compound	case	theory	remark	result
one hydrogen atom at an oxygen vacancy site in amorphous InGaZnO4 with a low density of 4.75 g/cm³	site-averaged value	DFT (r2SCAN)	a learned potential made the glass; not checked against measurements	minimum one-step migration barrier of H from a metal cation to a lattice oxygen, giving OH, in the +1 charge state 1.18 eV; lowest Em for one H jump from metal to metal, charge +1 1.54 eV
interstitial H in a non-crystalline In-Ga-Zn mixed oxide (In:Ga:Zn = 4:2:3 by moles of metal)	site-averaged value	hybrid DFT (HSE06)	a learned potential made the glass; not checked against measurements; only 10 of 24 sites gave a value; a larger cell would probably lower r2SCAN's barrier at most sites	minimum one-step migration barrier of H from a metal cation to a lattice oxygen, giving OH, in the -1 charge state 1.17 eV